Simulation summary

Crystal; Space group; Case; Functional; Remark; Isotropic hyperfine parameter a(⁶⁹Ga) [MHz]; Ga-69 dipolar hyperfine constant A_dip (A∥ = A_iso + 2A_dip) [MHz]
wurtzite GaN; P63mc; Mn on Ga's site next to Sc on Ga's site, charge -1, spin 5/2, about Cs symmetry, nucleus: Ga with 4 N at 1.90 to 1.96 Å, 3.18 Å from the atom with the most spin, mean of 2 alike; hybrid DFT (HSE06); the isotropic part lacks core polarization; 8.17; 0.55